First-principles data

SiH2Cl2* → SiH2Cl* + Cl* step on CsCl-type RuSi(110) with Ru/Si termination and a tmm precoverage of 2.1 nm⁻², 0.97 nm² cell, tmm: trimethylenemethane / harmonic transition-state theory on RPBE//rev-vdW-DF2 (remark: the surface itself rearranges; the layer rearranges into a higher form than its reference, and a lower one may exist; an adsorbed state may be short-lived; it may split as it lands; the barrier may be far too high, as the path may not begin at the reactant's lowest pose) / log10(kf/s⁻¹) at 200 °C 5.9 / log10(kf/s⁻¹) at 300 °C 7.1 / log10(kf/s⁻¹) at 400 °C 7.9